Computed values

r²SCAN run on epsilon-VO(PO4) (space group Cc) finished: high-frequency dielectric constant ε∞ = 4.25, min ω_opt(Γ) = 107 cm⁻¹, max. Gamma-point phonon frequency (incl. LO/TO splitting) = 1202 cm⁻¹, mean polar phonon frequency = 347 cm⁻¹
r²SCAN run on sodium bismuth sulfide (NaBiS2) (space group R-3m, #166) finished: high-frequency dielectric constant ε∞ = 7.63, min ω_opt(Γ) = 78 cm⁻¹, max. Gamma-point phonon frequency (incl. LO/TO splitting) = 276 cm⁻¹, mean polar phonon frequency = 86 cm⁻¹